Calculated properties

1. Sr₄Ti₃NbO₁₂ [Im3̄m]: r²SCAN+U average partial charge on strontium by Bader partitioning 1.63 e, average partial charge on titanium by Bader partitioning 2.32 e, average partial charge on niobium by Bader partitioning 2.74 e, average partial charge on oxygen by Bader partitioning -1.35 e
2. LaMgGeSi [I4₁/amd]: r²SCAN average partial charge on lanthanum by Bader partitioning 1.42 e, average partial charge on magnesium by Bader partitioning 1.31 e, average partial charge on germanium by Bader partitioning -2.10 e, average partial charge on silicon by Bader partitioning -0.62 e
3. C₁₀H₂₆Cl₂MgN₆O₈ [P1̄]: r²SCAN+rVV10 average partial charge on nitrogen by Bader partitioning -1.32 e, average partial charge on hydrogen by Bader partitioning 0.39 e, average partial charge on magnesium by Bader partitioning 1.78 e, average partial charge on carbon by Bader partitioning 0.77 e, average partial charge on oxygen by Bader partitioning -1.29 e, average partial charge on chlorine by Bader partitioning -0.76 e
4. YSbTe [Pnma]: r²SCAN+rVV10 average partial charge on yttrium by Bader partitioning 1.76 e, average partial charge on antimony by Bader partitioning -0.60 e, average partial charge on tellurium by Bader partitioning -1.15 e
5. CsTl2ZnCl5 [I4/mcm]: r²SCAN+rVV10 average partial charge on cesium by Bader partitioning 0.87 e, average partial charge on thallium by Bader partitioning 0.76 e, average partial charge on zinc by Bader partitioning 1.16 e, average partial charge on chlorine by Bader partitioning -0.71 e
6. C₁₅H₈Cl₅NO [P1̄]: r²SCAN+rVV10 average partial charge on carbon by Bader partitioning 0.18 e, average partial charge on hydrogen by Bader partitioning 0.07 e, average partial charge on oxygen by Bader partitioning -1.16 e, average partial charge on nitrogen by Bader partitioning -1.29 e, average partial charge on chlorine by Bader partitioning -0.17 e
7. VNiPt₂ [Pmmn]: r²SCAN average partial charge on vanadium by Bader partitioning 1.40 e, average partial charge on nickel by Bader partitioning 0.09 e, average partial charge on platinum by Bader partitioning -0.74 e
8. Ba₁₀Cu₅O₁₇ [P1̄]: r²SCAN average partial charge on barium by Bader partitioning 1.53 e, average partial charge on copper by Bader partitioning 1.14 e, average partial charge on oxygen by Bader partitioning -1.23 e
9. SrCuSbOSe₂ [P2₁/m]: r²SCAN average partial charge on strontium by Bader partitioning 1.58 e, average partial charge on copper by Bader partitioning 0.37 e, average partial charge on antimony by Bader partitioning 1.33 e, average partial charge on oxygen by Bader partitioning -1.36 e, average partial charge on selenium by Bader partitioning -0.96 e
10. Sm(IO₃)₃·2H₂O [P1̄]: r²SCAN+rVV10 average partial charge on samarium by Bader partitioning 2.34 e, average partial charge on hydrogen by Bader partitioning 0.63 e, average partial charge on iodine by Bader partitioning 2.72 e, average partial charge on oxygen by Bader partitioning -1.18 e
11. Ag₂GeS₃ [Cc]: r²SCAN average partial charge on silver by Bader partitioning 0.46 e, average partial charge on germanium by Bader partitioning 1.39 e, average partial charge on sulfur by Bader partitioning -0.77 e
12. ordered CsI₀.₅Br₀.₅ [R3̄m]: r²SCAN+rVV10 average partial charge on cesium by Bader partitioning 0.82 e, average partial charge on iodine by Bader partitioning -0.81 e, average partial charge on bromine by Bader partitioning -0.84 e
13. Ca₂Ir₄PtB₄ [Fmmm]: r²SCAN average partial charge on calcium by Bader partitioning 1.44 e, average partial charge on iridium by Bader partitioning -0.61 e, average partial charge on platinum by Bader partitioning -0.81 e, average partial charge on boron by Bader partitioning 0.09 e
14. La₃O₂F₅ [Pnma]: r²SCAN average partial charge on lanthanum by Bader partitioning 2.27 e, average partial charge on oxygen by Bader partitioning -1.35 e, average partial charge on fluorine by Bader partitioning -0.82 e
15. SrMgSn₂ [Pnma]: r²SCAN average partial charge on strontium by Bader partitioning 1.38 e, average partial charge on magnesium by Bader partitioning 1.42 e, average partial charge on tin by Bader partitioning -1.40 e
16. BaAgAl6 [P4/mmm]: r²SCAN average partial charge on barium by Bader partitioning 1.11 e, average partial charge on silver by Bader partitioning -2.27 e, average partial charge on aluminum by Bader partitioning 0.19 e